Crystal  Space group  Case  Theory  Result
MoCrAl4  F222, orthorhombic  -  r2SCAN  magnetic moment 0.00 μB per atom
TiN (100) surface  -  sites: 1  RPA, on RPBE's structures  H adsorption energy (RPA) 0.29 eV